Computed values

substrate-free HfO2 film with a thickness of 6 cation layers, cut parallel to the (001) plane of the polar Pca21 crystal, polar axis along c, 1×2 supercell (52 Å²) with 2 OH⁻ adsorbed on the positive surface and 2 H⁺ on the negative, 1 Si substituting for Hf in the positive surface's outermost cation layer by r2SCAN+rVV10 (remark: not checked against measurements) => mean effective coordination number of Si 4.5, mean bond length of Si 1.725 Å, mean Bader charge of Si 3.19 e, mean change in the bond vectors far from the dopants 0.01 Å